Simulation summary

V_O–H complex near the o-Hf0.5Zr0.5O2(100)/a-SiO2 interface, 5.7 Å into the a-SiO2 from interface 1 | HISS (remark: one site in one model; includes a wider rearrangement of the stack; not checked against measurements) | passivation energy ΔE_pass relative to gas-phase H2 (negative = exothermic), E_F at midgap of orthorhombic Hf0.5Zr0.5O2: -0.06 eV
N dangling bond plus added H (two Si back-bonds) near the Si3N4/Al0.25Ga0.75N polar-face interfaces, 2.8 Å on the a-Si3N4 side of interface 1, Al0.25Ga0.75N(0001) metal face | HISS (remark: one site in one model; a lower structure may be missing; not checked against measurements) | passivation reaction energy E_r (products minus reactants) using H2 molecules as the reference, with the Fermi level halfway between the Al0.25Ga0.75N band edges: -2.31 eV
an O vacancy with added H near the interface of HfO2 on GaN(0001), 0.8 Å into the amorphous HfO2 from interface 1, the Ga face, (0001), of GaN against HfO2 | HISS (remark: one site in one model; includes a wider rearrangement of the stack; a lower structure may be missing; not checked against measurements) | passivation reaction energy E_r (products minus reactants) using H2 molecules as the reference, with the Fermi level halfway between the GaN band edges: -1.01 eV
O-vacancy–2H complex near the interface of a SiO2 overlayer on the polar GaN faces, interface 2 between GaN (N face, (000-1)) and amorphous SiO2, 1.4 Å into the SiO2 | DFT (r2SCAN) (remark: one site in one model; includes a wider rearrangement of the stack; not checked against measurements) | passivation reaction energy E_r (products minus reactants) using H2 molecules as the reference, with the Fermi level halfway between the GaN band edges: 0.07 eV
V_N–H pair near the Si3N4/GaN heterointerface on the polar faces, depth 3.9 Å in the GaN, Ga-polar (0001) face against Si3N4, interface 1 | hybrid DFT (HSE06) (remark: one site in one model; the passivant doesn't stay bonded at the defect; not checked against measurements) | passivation reaction energy E_r (products minus reactants) using H2 molecules as the reference, with the Fermi level halfway between the GaN band edges: 0.13 eV
C on O's site with added H near the interface of amorphous Al2O3 on β-Ga2O3(-201), 3.4 Å into the β-Ga2O3 from interface 1 | DFT (r2SCAN) (remark: one site in one model; includes a wider rearrangement of the stack; an unsure charge correction; its depth differs with its charge; not checked against measurements) | passivation reaction energy (negative if exothermic) exchanging atoms with H2 molecules (Fermi level at mid-gap of β-Ga2O3): -0.32 eV
C on Si's site with added H near the interface of nitrided SiO2 on the polar faces of 4H-SiC, 0.7 Å deep on the 4H-SiC side of interface 1, nitrided SiO2/Si-face 4H-SiC(0001) | DFT (r2SCAN) (remark: one site in one model; the passivant doesn't stay bonded at the defect; not checked against measurements) | defect passivation energy (products minus reactants) for a molecular H2 reservoir, with E_F midway between the VBM and CBM of 4H-SiC: -0.78 eV
germanium dangling bond with three germanium neighbors after hydrogen addition, close to the interface of GeO2 with Ge(110), 0.9 angstroms inside the germanium from interface 1 | DFT (r2SCAN) (remark: one site in one model; a lower structure may be missing; not checked against measurements) | passivation energy relative to H2 molecules (negative if exothermic) with the Fermi level at Ge midgap: -0.56 eV